{"formula": "tetragonal PtCr₃N", "sg": "P-4m2", "xc": "PBEsol+DMFT", "largest paramagnetic-state d-shell local moment at long times [μB]": 0.870, "max. d-shell μ_inst [μB]": 2.234, "ratio of the quasiparticle effective mass to the band mass": 1.831}
{"formula": "tetragonal GaInCu₂S₄", "sg": "I-42m", "xc": "HSE06", "volume [Å³ per atom]": 20.3}
{"formula": "orthorhombic AgCuPd₆Ca₈", "sg": "Fmm2", "case": "(100) plane strained biaxially by -4.5%", "xc": "CHGNet 0.3.0 (machine-learned potential)", "ΔE vs. the undeformed cell [meV atom⁻¹]": 13.26, "mean biaxial stress (tension positive) [GPa]": -2.034}
{"formula": "CdPbSeTe", "sg": "P4/nmm", "xc": "HSE06", "calculated min. direct gap [eV]": 1.603}
{"formula": "Ca4Mg2As2BiSb", "sg": "Cm", "case": "-0.5% uniaxial strain along [001]", "xc": "r2SCAN", "maximum distance from Bi to its first-shell neighbors [Å]": 3.306}
{"formula": "RbNiF6", "sg": "R-3m", "xc": "PBEsol", "density of states N(E) averaged over approximately E_F ± 0.2 eV [states/eV per atom]": 0.943, "spin polarization ratio near the Fermi energy [%]": -91.98, "maximum spin magnetic moment on a single atom [μB]": 0.410}
{"formula": "trigonal Hg₂Zn₂SeTe₃", "sg": "P3m1", "xc": "Stillinger-Weber (force field)", "B_0 [GPa]": 49}
{"formula": "Sc2NiGa", "sg": "P4/mmm", "xc": "PBEsol", "remark": "without LO-TO splitting", "highest optical phonon frequency at Γ [1/cm]": 263}
{"formula": "triclinic PtCo₅MoTa", "sg": "P1", "xc": "PET-OMat-S (machine-learned potential)", "Voigt–Reuss–Hill shear modulus [GPa]": 118.5, "VRH Young's modulus [GPa]": 304.0, "highest Γ-point phonon frequency of the simulation cell [1/cm]": 281.0, "energy difference ΔE with respect to the Amm2 ordered configuration [meV atom⁻¹]": 0.212, "Poisson's ratio from the Hill-averaged bulk and shear moduli": 0.282, "longitudinal wave velocity of the polycrystalline aggregate [km s⁻¹]": 5.533}
{"formula": "monoclinic Au₃Co₃Fe", "sg": "Cm", "case": "under uniaxial strain of +3% in the [100] direction, other dimensions fixed", "xc": "r2SCAN", "density of states N(E) averaged over approximately E_F ± 0.2 eV [states/eV per atom]": 0.597, "spin polarization ratio near the Fermi energy [%]": -57.99, "maximum spin magnetic moment on a single atom [μB]": 3.188, "ΔE vs. the undeformed cell [meV atom⁻¹]": 7.171, "applied uniaxial stress (σ > 0 for tension) [GPa]": 5.059}
{"formula": "marcasite FeS₂", "sg": "Pnnm", "case": "+1.2% uniaxial deformation along [010]", "xc": "PBEsol", "remark": "doubtful", "m_h* (harmonic average over directions) [m₀]": 0.839}
{"formula": "triclinic NbTaLa₂O₈", "sg": "P-1", "xc": "HSE06", "calculated min. direct gap [eV]": 5.224}
{"formula": "monoclinic C₆H₈N₂O₂", "sg": "P2₁/c", "case": "P = 1.5 GPa", "xc": "DD-PBE0", "calculated energy gap [eV]": 4.19}
{"formula": "MnZn12", "sg": "Im-3", "xc": "HSE06", "magnetic moment per atom [μB per atom]": 0.29}
{"formula": "LaRuOsSi2", "sg": "I-4m2", "xc": "PBEsol", "volume [Å³ per atom]": 17.4}
{"formula": "tetragonal PtCo₃", "sg": "I4/mmm", "case": "under uniaxial strain of -4.5% in the [001] direction, other dimensions fixed", "xc": "r2SCAN", "density of states N(E) averaged over approximately E_F ± 0.2 eV [states/eV per atom]": 0.894, "spin polarization ratio near the Fermi energy [%]": -72.09, "maximum spin magnetic moment on a single atom [μB]": 1.917}
{"formula": "cubic SrTiO3", "sg": "Pm-3m", "experiment": "electronic permittivity 6.1 (refractive index squared), refractive index 2.2907 (at 1400 nm); SrTiO3 (phase not stated): size of the birefringence 0.001 (single crystal, 99% 18O-substituted, ferroelectric, approximate low-temperature maximum, zero field, rotating analyzer)", "xc": "PBEsol+U", "⟨ε_∞⟩": 5.803, "directionally averaged long-wavelength refractive index": 2.409, "Δn (n_e − n_o)": 0.000}
{"formula": "HfZr2Ni4Ge4", "sg": "Immm", "case": "-1% uniaxial strain along [100]", "xc": "HSE06", "density of states N(E) averaged over approximately E_F ± 0.4 eV [states/eV per atom]": 0.298, "ΔE vs. the undeformed cell [meV atom⁻¹]": 1.120, "applied uniaxial stress (σ > 0 for tension) [GPa]": -2.416}
{"formula": "hexagonal GaMn₆ZrGe₅", "sg": "P-6m2", "xc": "HISS", "magnetic moment per atom [μB per atom]": 1.63}
{"formula": "tetragonal AlPt₂Cd", "sg": "P4/mmm", "xc": "RPA@r2SCAN", "E_form [eV/atom]": -0.80}
{"formula": "hexagonal Co₂BaSi", "sg": "P6₃/mmc", "case": "(0001) plane strained biaxially by -3.6%", "xc": "r2SCAN", "magnetic moment per atom [μB per atom]": 0.76}
{"formula": "Na2ScSbSe2S2", "sg": "P2/m", "xc": "PBEsol", "E_form [eV/atom]": -1.16}
{"formula": "monoclinic Ir₂PtCoGe₂Si₆", "sg": "Pm", "case": "(001) plane strained biaxially by -3%", "xc": "PBEsol", "volume [Å³ per atom]": 14.9}
{"formula": "monoclinic PtZr₂HfSe₈", "sg": "P2/m", "xc": "HSE06+D3(BJ)", "calculated min. direct gap [eV]": 1.147}
{"formula": "cubic TlAgRb₂F₆", "sg": "Fm-3m", "xc": "r2SCAN", "lattice parameter a [Å]": 9.034, "mass per unit volume [g/cm^3]": 5.380, "avg. NN distance r_NN [Å]": 2.398}
{"formula": "AlGaP2Te4Se4", "sg": "P1", "case": "-0.5% uniaxial strain along [100]", "xc": "GLLB-SC", "effective mass of electrons [m₀]": 0.64}
{"formula": "monoclinic TaHf₂Te₆", "sg": "C2/m", "xc": "r2SCAN+D3(BJ)", "density of states N(E) averaged over approximately E_F ± 0.2 eV [states/eV per atom]": 0.414, "Voigt–Reuss–Hill shear modulus [GPa]": 16.69, "VRH Young's modulus [GPa]": 41.85, "Poisson's ratio from the Hill-averaged bulk and shear moduli": 0.254}
{"formula": "tetragonal AlAg₆In", "sg": "P4/mmm", "xc": "r2SCAN", "remark": "without LO-TO splitting", "highest optical phonon frequency at Γ [1/cm]": 209}
{"formula": "Co2Pd2Cu3", "sg": "Imm2", "case": "+1% uniaxial strain along [100]", "xc": "EAM (force field)", "volume [Å³ per atom]": 12.7}
{"formula": "orthorhombic AlGa₂As₃", "sg": "Cmc2₁", "case": "-1% uniaxial deformation along [100]", "xc": "PBEsol", "calculated min. direct gap [eV]": 0.788}
{"formula": "Ag4Y3SbO4S4", "sg": "I4mm", "xc": "r2SCAN", "mass per unit volume [g/cm^3]": 6.181, "avg. NN distance r_NN [Å]": 2.434, "lattice parameter a [Å]": 5.475, "cell parameter along the c axis [Å]": 18.15, "average Y-site bond length (4 nearest neighbors) [Å]": 2.275}
{"formula": "NiAs-type SnIr", "case": "(11-20) plane strained biaxially by +0.75%", "xc": "BEEF-vdW", "density of states N(E) averaged over approximately E_F ± 0.2 eV [states/eV per atom]": 0.410, "mean Fermi velocity ⟨v_F⟩ [10⁵ m/s]": 7.396, "ΔE vs. the undeformed cell [meV atom⁻¹]": 1.387, "mean biaxial stress (tension positive) [GPa]": 1.429}